Formula, Space group, Theory, Result
Li3ClF6, No. 8, HSE06, ΔHf -1.99 eV atom⁻¹
NaAlH4 (sodium aluminum hydride), No. 88, HSE06, calculated bandgap energy 5.82 eV
RbKPdP2 (rubidium potassium palladium phosphide), No. 63, r2SCAN, calculated bandgap energy 1.24 eV
BiTaO2F4, No. 119, "HSE06, on the structure from r2SCAN", ε∞ (HSE06) 3.70